Calculated properties

compound	system	method	remark	ΔE above the lowest-energy configuration found for the same film [meV per cation]
unsupported (001) nanosheet comprising 6 cationic layers of orthorhombic Pca21-HfO2	polar axis along c, 1×2 cell, F⁻ adsorption on the positive face and F-for-O substitution on the negative face, 3 of each per 52 Å² cell	r²SCAN+rVV10	not checked against measurements; includes the effect of the field from its faces' net charge; it may have no barrier to the lower form; only metastable	9